Calculated properties

CuNi3 (space group Pm-3m), (111) surface, 4.0 Å film by PBEsol (remark: doubtful) => magnetization M 0.41 Bohr magnetons per atom
GaInSe2 (space group P6_3mc, No. 186), nanosheet, 3-layer-thick film by HSE06@PBE => computed smallest valence-to-conduction band gap at the same k-point 1.429 eV